Simulation summary

| formula | symmetry | method | remark | E_form [eV per atom] | measured |
|---|---|---|---|---|---|
| ZrGa | Pnma, #62 | revTPSS | doubtful: it includes the strain energy of another functional's geometry | -0.74 | - |
| NbP | I41md, #109 | PBE | - | -1.05 | - |
| wurtzite InAs | P63mc, #186 | LAK | - | -0.45 | InAs (F-43m): formation enthalpy -58.6 kJ/mol (298 K) |
| In3GaP4 | R3m, #160 | r²SCAN | - | -0.38 | - |